| crystal | symmetry | case | method | remark | result |
|---|---|---|---|---|---|
| As2OS2 | #1 | - | LDA | doubtful: it includes the strain energy of another functional's geometry | E_form -0.48 eV/atom |
| Ga2S2Te | #9 | (0 1 0)-oriented surface, 10.4 Å thick | HSE06 | - | conduction band minimum below the vacuum level 4.27 eV |